Simulation summary

Crystal	Space group	Case	Theory	Remark	Solute-vacancy binding energy (positive if they attract) [eV]
trimolybdenum silicide	Pm$\bar{3}$n, No. 223	In diffusing by the vacancy mechanism, on Mo's site, paired with a vacancy of Mo	optB86b-vdW on r²SCAN geometries	not checked against measurements	1.66
pentatitanium trisilicide	P6$_{3}$/mcm, No. 193	Ga diffusing by the vacancy mechanism, on Ti's site, paired with a vacancy of Ti	optB86b-vdW on r²SCAN geometries	not checked against measurements	0.29
NbSi2	P6222	Pd migration by the vacancy mechanism, on Nb's site, paired with a vacancy of Nb	RPBE on r²SCAN geometries	not checked against measurements	0.23